Computed values

Compound  Space group  Case  Theory  Result
Zn4Rh2GeSi  #187  Au-for-Rh substitution (next to 3 Ge and 8 Zn), substitution level 1/8  DFT-r2SCAN  cell parameter a 4.120 Å; c-axis lattice parameter 8.156 Å; average bond length at the dopant site (11 nearest neighbors) 2.730 Å; ΔV/V (per-atom volumes) 1.263 %
ZnHg2STe2  #156  -  Stillinger-Weber (force field)  lowest optical phonon frequency at Γ (imaginary shown as negative) 36.34 1/cm